Task: estimate the DFT (r2SCAN) result for Na2InGaTe4 (I-4) (at 8 GPa).
Answer: lowest ω_opt(Γ) (< 0 if imaginary) 38.96 1/cm

Task: estimate the hybrid DFT (HSE06) result for gamma-CsPbI3 (Pnma) (-0.8% uniaxial strain along [100]).
Answer: lowest ω_opt(Γ) (< 0 if imaginary) 14.82 1/cm

Q: What does DFT (r2SCAN) give for trigonal magnesium orthosilicate (P-3m1, no. 164)?
A: The lowest ω_opt(Γ) (< 0 if imaginary) is 155.4 1/cm, the orientation-averaged phonon thermal conductivity at 300 K is 9.450 W/m·K, the κL perpendicular to c at 300 K is 6.533 W/m·K, the κL along the c axis at 300 K is 15.28 W/m·K and the mean phonon thermal conductivity κph at 300 K, excluding phonon-isotope scattering is 9.640 W/m·K.
When Mg2SiO4 (forsterite, Pnma) is measured, the thermal conductivity is 5.12 W/(m K) (average over directions), the thermal conductivity is 3.35 W/(m K) (298 K, substrate ceramic) and the thermal conductivity is 5.15 W/(m K) (295 K).

Task: estimate the GFN1-xTB (tight binding) result for GaAlP2 (R3m) (-0.75% biaxial strain in the (0001) plane).
Answer: lowest ω_opt(Γ) (< 0 if imaginary) 81.94 1/cm

Task: estimate the DFT-PBEsol result for rhombohedral BeSeTeZn (R3m, no. 160) (+1.5% uniaxial deformation along [1-100]).
Answer: lowest ω_opt(Γ) (< 0 if imaginary) 60.30 1/cm, ⟨ε∞⟩ 7.552 and mean long-wavelength refractive index 2.748

Q: What does DFT-PBEsol give for tetragonal CaCuGe2Mn (I-4m2, no. 119)?
A: The lowest ω_opt(Γ) (< 0 if imaginary) is 94.59 1/cm.

Q: What does DFT-PBEsol give for tetragonal C3HfNbW (I4mm, no. 107)?
A: The lowest ω_opt(Γ) (< 0 if imaginary) is 116.9 1/cm.

Q: What does DFT-PBEsol give for cubic HfMoTaW (F-43m, no. 216)?
A: The lowest ω_opt(Γ) (< 0 if imaginary) is 157.6 1/cm, the e-ph coupling constant is 0.654 and the electron mean free path (EMFP) at 300 K is 5.295 nm.

Task: estimate the SG4 result for Na2Li2CaP2 (R-3m) (on the lattice of Na2Li2SrP2).
Answer: lowest ω_opt(Γ) (< 0 if imaginary) 114.7 1/cm

Q: What does GFN1-xTB (tight binding) give for In5AlP6 (P-4m2)?
A: The lowest ω_opt(Γ) (< 0 if imaginary) is 43.19 1/cm.

Q: What does MACE-MPA-0+D3(BJ) (machine-learned potential) give for trigonal Ga2In3N6Sc (P3m1, no. 156)?
A: The lowest ω_opt(Γ) (< 0 if imaginary) is 43.28 1/cm.

Task: estimate the HSEsol result for hcp silver.
Answer: lowest ω_opt(Γ) (< 0 if imaginary) 74.97 1/cm